compound, space group, functional, remark, result
K2NaAg3(CN)6, "P-31m, No. 162", HSE06, -, calculated E_g 3.68 eV
Na2SrCdAs2, "Pmc21, No. 26", HSE06, -, calculated E_g 0.67 eV
K2SnO2F2, "I4/mmm, No. 139", HSE06, -, calculated E_g 3.05 eV
lithium orthoniobate, "Pmn21, No. 31", G0W0 with the Bethe-Salpeter equation (from r2SCAN), "estimated for the indirect exciton, with the direct one at 5.95 eV", calculated optical gap E_opt from G_0W_0 plus the Bethe-Salpeter equation 5.73 eV
GdRhIn, "P-62m, No. 189", PBE, -, largest site-resolved magnetic moment 6.97 μ_B; saturation magnetization 0.00 T; magnitude of the spin polarization at the Fermi level 0.0 %; magnetic energy difference ΔE = E_other − E_FM (lowest-energy other order) -4 meV per magnetic atom
Ca2FeZrO6, "P21/c, No. 14", r2SCAN+U, the magnetic order is undecided, net spin moment 0.40 μB per atom
antimony oxysulfide, "P-1, No. 2", r2SCAN+D4, -, V/N 21.3 Å3/atom
Li3FeO4, Pmn21, r2SCAN+U, -, net spin moment 0.00 μB per atom
UIrGe2, "Immm, No. 71", PBE, -, enthalpy of formation -0.45 eV/atom
Bi2MnO3F3, P21, r2SCAN+rVV10, -, largest site-resolved magnetic moment 3.15 μ_B; saturation magnetization 0.00 T; magnetic energy difference ΔE = E_other − E_FM (lowest-energy other order) -1 meV per magnetic atom
AgBaGdTe3, "Cmcm, No. 63", r2SCAN+rVV10, -, V/N 32.4 Å3/atom
MnF3, R-3m, r2SCAN+U, -, calculated E_g (direct) 3.09 eV